Simulation summary

An O atom (bonded to 1 In, 1 Ga and 1 Zn; 3.48 Å from the defect) at an O vacancy holding one H (charge -1; as H on metal; the missing O was bonded to 3 Ga; nearest metals Ga at 1.5 Å, Ga at 2.1 Å, Ga at 2.4 Å, Ga at 3.7 Å and Ga at 3.8 Å) in amorphous oxide with a metal composition of In:Ga:Zn = 1:4:1 was studied in DFT (r2SCAN) (remark: not checked against measurements; a learned potential made the glass; metals trap two of the electrons, and in HSE06 such forms are almost never as stable as charge +1; without the cell's charged background, about 0.2 eV higher per unit of positive charge; with the core hole its sign may differ), where its ΔEB(O 1s, initial state) with respect to the pristine-film O average equals -1.17 eV and its initial-state O 1s core-level binding energy shift relative to the same atom in the defect-free structure equals -0.07 eV.